Computed values

| formula | space group | case | method | remark | formation enthalpy [eV] |
|---|---|---|---|---|---|
| Y2Sc4O9 | Cm | neutral Sc-on-Y antisite (site 2 of 2), 30-atom cell, from the pure elements | LDA | doubtful: it includes the strain energy of another functional's geometry | 0.34 |